Simulation summary

1. In2AlAs3 (Cm): vdW-DF3-opt1 theoretical band gap 0.00 eV
2. NbTaAs2O10 (Amm2, #38): N12 hole mass (harmonic mean over directions) 2.201 m_e
3. Sn8GeSi (I-4, #82): PET-OMAD-S (machine-learned potential) lowest optical phonon at the zone centre (negative if imaginary) 46.45 cm⁻¹
4. Cu7Ag (Fm-3m): rev-vdW-DF2 volume 12.5 Å³/atom
5. CuIn4AlSe8 (P-42m): r²SCAN+D3(BJ)-ATM energy of formation -0.70 eV/atom
6. AuNaRb3ICl2 (Pm, #6), +1.5% shear strain between [100] and [010]: HSE06 mean distance to the nearest neighbour 3.194 Å, shortest distance from Rb to its first shell of neighbours 3.235 Å, longest distance from Rb to its first shell of neighbours 3.701 Å
7. Mo2WSe2Te4 (P3m1, #156), -2% biaxial strain in the (0001) plane: HSE06 theoretical smallest direct gap 1.144 eV
8. Zr-Mn-Co-Cu compound ZrMn2Co2Cu (Imm2, #44): PBEsol (remark: not the ground state) mean distance from Mn to its 6 nearest neighbours 2.336 Å
9. wurtzite CdTe (P63mc, #186), +1.5% biaxial strain in the (11-20) plane, other dimensions held: PET-OMat-S (machine-learned potential) energy relative to the unstrained cell 3.734 meV/atom, mean in-plane stress, positive in tension 1.085 GPa
10. Ge6SiC (P3m1), -0.75% biaxial strain in the (0001) plane: HISS density of states within about 0.2 eV of the Fermi level 0.042 states/eV per atom, energy relative to the unstrained cell 1.511 meV/atom, mean in-plane stress, positive in tension -1.709 GPa
11. GeSi5C2 (Amm2): PET-OMAD-S (machine-learned potential) energy of formation 0.27 eV/atom
12. PbSnGe3Si3 (Pm, #6): PBEsol volume 24.8 Å³/atom
13. lead tin chloride Pb2SnCl6 (R-3m, #166): LDA energy of formation -1.19 eV/atom
14. Ca4RbCs3As2Sb2 (I4mm, #107): vdW-DF2 volume 42.0 Å³/atom
15. B20 RuGe (P213, #198), +2.25% biaxial strain in the (111) plane: HSE06 volume 14.5 Å³/atom
16. WZrSSe3 (P3m1, #156): GFN1-xTB (tight binding) (remark: doubtful: it relaxed to a cell whose proportions differ from the given one's by over 8%) volume 20.5 Å³/atom